According to DFT (PBE), Hf₄N₄SO (Cm) has a mass per unit volume of 6.572 g/cm³, a mean nearest-neighbour distance of 2.049 Å, a lattice parameter along the a axis of 6.240 Å, a unit cell dimension b of 11.54 Å, a unit cell dimension c of 5.745 Å and a β angle of the conventional unit cell of 91.24 °. According to r2SCAN meta-GGA, In₃Ga₂AlP₆ (Cm) has a mass per unit volume of 4.202 g/cm³, a mean nearest-neighbour distance of 2.413 Å, a lattice parameter along the a axis of 14.90 Å, a unit cell dimension b of 3.998 Å, a unit cell dimension c of 9.602 Å and a β angle of the conventional unit cell of 105.8 °. According to DFT (PBEsol), C15 TiCo₂ (uniaxial [001] strain of -3%) has a mass per unit volume of 7.867 g/cm³, a mean nearest-neighbour distance of 2.418 Å, a distance from cobalt to the closest atom in its first coordination shell of 2.298 Å, a maximum distance from Co to its first-shell neighbors of 2.344 Å and a mean transverse strain ε_trans of 1.014 %. At the DFT (PBEsol) level, TaNbSb2 (Imm2) shows a mass per unit volume of 10.39 g/cm³, a mean nearest-neighbour distance of 2.772 Å, a lattice parameter along the a axis of 3.687 Å, a unit cell dimension b of 3.708 Å, a unit cell dimension c of 12.10 Å and an average distance from the Sb site to its 6 nearest neighbors of 2.781 Å. At the DFT (PBEsol) level, ScBa₂Cu₃O₇ (Pmmm) shows a mass per unit volume of 6.292 g/cm³, a mean nearest-neighbour distance of 2.053 Å, a lattice parameter along the a axis of 3.740 Å, a unit cell dimension b of 3.838 Å, a unit cell dimension c of 11.44 Å and an average distance from the Sc site to its 8 nearest neighbors of 2.292 Å. According to DFT (PBEsol), SrSnRhO₄ (I4mm) has a mass per unit volume of 6.756 g/cm³, a mean nearest-neighbour distance of 2.070 Å, a lattice parameter along the a axis of 3.883 Å, a unit cell dimension c of 12.17 Å and an average distance from the Sn site to its 9 nearest neighbors of 2.575 Å. According to rev-vdW-DF2, Ti4STe7 (Pm) has a mass per unit volume of 5.942 g/cm³, a mean nearest-neighbour distance of 2.687 Å, a lattice parameter along the a axis of 6.374 Å, a unit cell dimension b of 3.692 Å, a unit cell dimension c of 13.41 Å and a β angle of the conventional unit cell of 98.65 °. At the r2SCAN meta-GGA level, Al₄SbN₃ (Cm) shows a mass per unit volume of 3.799 g/cm³, a mean nearest-neighbour distance of 1.969 Å, a lattice parameter along the a axis of 11.63 Å, a unit cell dimension b of 3.210 Å, a unit cell dimension c of 6.469 Å and a β angle of the conventional unit cell of 100.4 °.